formula & space group & theory & result \\
\hline
InGaS2 & P-6m2, #187 & PBE+D4 & lowest optical phonon at the zone centre (negative if imaginary) 40.99 cm⁻¹ \\
cubic GdNiSb & - & hybrid DFT (HSE06) & largest spin moment on one atom 6.928 μB \\